1. Mg2Zn3Ga [P63/mmc], (11-21) surface: r2SCAN surface energy 0.9 J/m2
2. Co₆MgSi₆(11-22) slab [P6/mmm], spin-restricted: r2SCAN surface energy 2.1 J/m2